Q: What does r2SCANh give for Rb4Hf4Ge3O16 (R3m)?
A: The high-frequency relative permittivity is 2.48, the frequency of the lowest Γ-point optical mode is 26 1/cm and the maximum zone-center phonon frequency with LO-TO splitting is 857 1/cm.

Task: estimate the PBEsol against the same mixture relaxed again result for Ni5O4S (P63/mmc) (compare: mixture).
Answer: PBEsol energy relative to the mixture of competing phases 51 meV/atom

Task: estimate the DFT (r2SCAN) result for GaLaN2 (P4/nmm).
Answer: total magnetic moment per atom 0.00 Bohr magnetons per atom

Q: What does DFT (r2SCAN) give for Ga12Mg17 (I-43m)?
A: The formation energy is -0.11 eV atom⁻¹.

Q: What does r2SCAN+rVV10 give for Mo3BaTe3 (P63/m)?
A: The volume per atom is 25.9 Å3/atom.

Q: What does DFT-PBEsol give for Sc6YSe8 (Fm-3m)?
A: The shear modulus is 50 GPa and the Young's modulus is 124 GPa.

Q: What does DD-r2SCANH with spin-orbit coupling give for Mo2V2O11 (R-3m)?
A: The calculated E_g is 1.82 eV.

Task: estimate the vdW-DF3-opt2 result for Pt3TeSe3 (R3m).
Answer: calculated density 10.82 g cm⁻³, energy relative to the most stable decomposition products 21 meV/atom and D(E_F) 0.34 per eV per atom